Crystal  Space group  Case  Method  Result  measured
NaNbO$_3$ (phase Q)  -  -  r²SCAN  r2SCAN-calculated ε$_{inf}$ 4.91  -
Ti$_2$O$_3$ (titanium oxide)  Pbcn, no. 60  -  r2SCAN+U  formation enthalpy -3.13 eV/atom  Ti2O3 (β, R-3c): formation enthalpy -1520.9 kJ/mol (298 K)
SrNiH$_3$ (strontium nickel hydride)  Pm$\bar{3}$m, no. 221  -  r²SCAN  reflectivity difference ΔR between polarisations at λ = 555 nm 0 points  -
CaCu$_4$N$_2$ (calcium copper nitride)  P4$_2$/mnm, no. 136  -  r²SCAN  average volume per atom 11.8 Å³ per atom  -
BO$_4$P  I$\bar{4}$, no. 82  temperature: 300, grain: 20  Boltzmann equation in PET-MAD, on a structure that the potential relaxed and DFT didn't  average phonon thermal conductivity at 300 K from Boltzmann transport with an ML potential 43.58 W/(m K); maximum directional lattice thermal conductivity κ$_{lat}$ at T = 300 K (BTE with MLIP force constants) 45.86 W/(m K); Boltzmann-transport lattice thermal conductivity κ$_l$ along the poorest-conducting direction at 300 K from a machine-learned force field 39.01 W/(m K); max-to-min anisotropy ratio of the phonon thermal conductivity at 300 K from BTE calculations with a machine-learned force field 1.18; κ$_L$,avg (300 K, isotopically pure, BTE, MLIP) 43.78 W/(m K); mean frequency-normalised phonon linewidth at 300 K from MLIP-based Boltzmann transport 0.73 %  -
(101)-oriented alpha-H$_2$Mg surface  P4$_2$/mnm, no. 136  -  r²SCAN  surface energy σ 0.68 J/m2  -
Br$_2$Ca$_2$Te  R3m, no. 160  -  HSE06+D3  magnetic moment per atom 0.00 Bohr magnetons per atom  -
intermetallic Eu$_3$Ag$_2$In$_9$  Immm, no. 71  -  r2SCAN, quasi-harmonic to first order  average linear CTE at 300 K (r2SCAN) 21.3 ×10⁻⁶ K⁻¹; Grüneisen γ (300 K, r²SCAN) 1.95; (∂P/∂T)_V at 300 K (r2SCAN) 3.13 MPa/K  -
Ba2AgO4  I4/mmm  spin-orbit: if heavy  isotropic Eliashberg theory in r2SCAN  superconducting transition temperature from isotropic Eliashberg theory 0.0 K  -
Co$_4$CuGe$_5$Nb$_3$Ti$_2$  I$\bar{4}$m2, no. 119  temperature: 300  Boltzmann equation in r2SCAN  mean phonon thermal conductivity at 300 K calculated with the r2SCAN functional 19.0 W/(m K); smallest eigenvalue of the κ$_L$ tensor at 300 K (r2SCAN-BTE) 12.81 W/(m K); highest-to-lowest directional ratio of lattice thermal conductivity κ$_l$ at 300 K obtained by solving the BTE with r2SCAN force constants 1.73; ⟨Γ/ω⟩ (phonon BTE, r2SCAN, 300 K) 0.37 %; Wigner coherence term as a fraction of the total lattice thermal conductivity at 300 K (r2SCAN, Boltzmann transport) 1.60 %  -
Hf$_3$Sn$_5$S$_{12}$ (hafnium tin sulfide)  R$\bar{3}$m, no. 166  -  r2SCAN+rVV10  calculated E$_{gap}$ 0.00 eV  -
Ra$_2$Sb$_4$Si  I$\bar{4}$2d, no. 122  temperature: 300, bands: hse06, carriers: electrons, doping: 19  AMSET without the carriers' screening of phonons (r2SCAN's bands fitted to HSE06's, with spin-orbit coupling)  AMSET-calculated electron mobility μ$_e$ at 300 K 40 cm²/Vs; μ$_e$ (AMSET, 300 K, second-best axis) 37 cm²/Vs; relative contribution of polar optical phonons to electron scattering in the pure crystal at 300 K 99 %; Fröhlich scattering rate for electrons in the pristine material at 300 K 79.0 per ps; μ$_e$ (n = 10¹⁹ cm⁻³, 300 K, AMSET) 36 cm²/Vs; AMSET n-type conductivity at 300 K for n = 10¹⁹ cm⁻³ 57 S/cm  -